Calculated properties

According to RPBE//rev-vdW-DF2, the elementary step SiH₄* + * → SiH₃* + H* on Mo₅Si₃(110) with Si termination (remark: not checked against measurements) has a ΔEr (each adsorbed species calculated separately) of -0.71 eV. According to CCSD(T)//ωB97X-D3(BJ), gaseous PtI2 (name: platinum diiodide) (remark: not checked against measurements; probably a little low, as the bonds to iodine come out too short) has an electron affinity at the fixed neutral geometry of 3.46 eV and an anion vertical detachment energy of 3.66 eV. According to r2SCAN, Ni on Ga's site in zinc-blende GaAs (F-43m) (remark: this charge state isn't settled) has a QTAIM charge of the Ni atom with the defect in the 0 charge state of 0.38 e. According to ωB97M-V//r2SCAN+rVV10, the reaction Al* + 3 F* + C2H6(g) → Al vacancy + AlF2(C2H5)(g) + HF(g) at a top Al atom (originally bonded to 3 O and 3 F) on fluorinated α-phase Al₂O₃(0001) with 15.3 F per square nanometre (periodic surface cell, 1.37 nm² in area) (remark: r2SCAN+rVV10 missed its lab check on which materials etch) has a ΔE_rxn per atom removed (overall reaction) of 6.46 eV. At the HSE06 on r2SCAN geometries level, a Ga atom (neighbours O at 1.81, 1.81 and 1.87 Å; nearest metal Zn at 2.82 Å; 1.55 Å from the defect) with the most spin in its sphere at an O vacancy (charge +1; the missing O was bonded to 2 In, 1 Ga and 1 Zn; nearest metals Ga at 1.5 Å, Zn at 2.0 Å, In at 2.1 Å, In at 2.6 Å and Zn at 3.3 Å) in amorphous InGaZnO₄ quenched at 3 K/ps (remark: not checked against measurements; a learned potential made the glass; this method's Ga and In couplings were 30 to 70% too small in two measured radicals; the isotropic part lacks core polarization; this form is never the stable one in HSE06) shows an isotropic hyperfine parameter for ⁶⁹Ga of 1118 MHz, a ⁶⁹Ga principal HFCC (smallest in magnitude) of 1062 MHz, an intermediate-magnitude ⁶⁹Ga A-tensor principal component of 1065 MHz and a ⁶⁹Ga hyperfine tensor eigenvalue of greatest magnitude of 1228 MHz. According to r2SCAN-D4//ωB97X-D3(BJ), the gas-phase dissociative electron attachment e⁻ + In(NHMe) → In⁻ + NHMe (remark: not checked against measurements; an atom's spin-orbit lowering may be too small) has a thermodynamic threshold energy at 0 K of 2.10 eV. According to RPBE//rev-vdW-DF2, fluorine adatom layer on the RhAl(110) surface exposing both aluminum and rhodium (slab area 1.01 × 10⁻¹⁴ cm² per cell) (remark: not checked against measurements; the surface itself rearranges; may be far too high, as forms that rebuild the surface were set aside) has a mean energy of formation per adsorbate from F₂(g) at 11.9 per nm² of -3.20 eV. According to ωB97M-V/SMD//B3LYP-D4, the transition state in the aqueous cleavage of the Si-O bond of Si(CH3)3-OSi(OH)3 (a cluster model of a silylated oxide or low-k film) by water (helped by NH3) (3 further explicit waters, etchant at 1 mol/L, direct path with no adduct; at this point: Si-O forms, Si-O breaks and H transfer) has a WBI of the Si–O bond to the leaving group of 0.41, a partial charge on the central Si from IAO population analysis of 1.50 e, an IAO charge on the leaving O of -1.01 e and a Wiberg bond index of the forming Si–O bond of 0.38. At the HSE06 at r2SCAN's lattice level, the Hᵢ-Y_Zr associate in m-ZrO₂ (C1 geometry, q = 0) shows a H–O bond length at the defect of 0.972 Å and a d(H···O) from the defect H to the closest acceptor it faces of 1.935 Å. According to r2SCAN, the Y_C defect in 4H-SiC (4H structure, yttrium relaxes away from the quasi-cubic carbon site, net charge +2, 1 electron unpaired) has a shortest Y–Si distance among the neighbors of Y and of its initial site of 2.36 Å, a stretching constant k(Y–Si) for the nearest Si among atoms neighboring Y or its starting site of 14.7 eV/Å², an interatomic distance from Y to its 2nd nearest Si among the neighbours of Y and of its original site of 2.37 Å, an Y–Si stretching force constant for the 2nd nearest Si atom among the neighbors of Y and of its initial site of 17.6 eV/Å², a d(Y–C) for the 2 closest C neighboring Y or its starting site of 2.46 Å and an Y–C bond-stretching force constant k (2 closest C among the neighbours of Y and of its original site) of 5.3 eV/Å². According to PBE0-D3(BJ)//ωB97X-D3(BJ), the gas-phase dissociative ionization e⁻ + SnMeBr3 → SnMeBr2 + Br⁺ + 2 e⁻ (remark: not checked against measurements) has a thermodynamic threshold energy at 0 K of 14.92 eV. According to r2SCAN, interstitial O in amorphous In-Ga-Zn oxide (In:Ga:Zn = 2:1:2) (at a site where it rests at charge 0 as a peroxide ion, with O bonded to Zn at 1.99 Å, Zn at 1.99 Å, and O bonded to Zn at 1.96 Å, In at 2.24 Å) (remark: a learned potential made the glass; not checked against measurements, and a related check on crystals missed; a single hole may be bound too weakly; one site in one model; a lower form of another sort isn't counted) has a correlation energy U of -0.93 eV.